DFT results

Ag(CH2N5)2⁻ (aq) (linear, singlet, ligand bound by 2 ring N; ligand, in any protonation state: 5-aminotetrazolate) was studied in ωB97M-V/SMD//B3LYP-D4 with no outer waters, where its q_IAO(Ag) equals 0.63 e, its mean intrinsic atomic orbital charge per 5-aminotetrazolate ligand equals -0.81 e and its partial charge on the most positive H atom from intrinsic atomic orbital analysis equals 0.336 e.